crystal  space group  theory  result
Ni<sub>3</sub>Pt<sub>2</sub>Co  P-3m1, No. 164  HSE06  computed band gap 0.00 eV
PtNi3Si4  P21/m  PBEsol  density of states N(E) averaged over approximately E<sub>F</sub> ± 0.4 eV 0.281 states/eV per atom
La4Cu4AsP3  Imm2  PET-OMat-S (machine-learned potential)  polycrystalline transverse sound velocity 3.085 km/s; θ<sub>D</sub> from the mean sound velocity 371.7 K
MnHf<sub>2</sub>B<sub>2</sub>  P4/mbm, No. 127  r2SCAN  density of states N(E) averaged over approximately E<sub>F</sub> ± 0.4 eV 0.374 states/eV per atom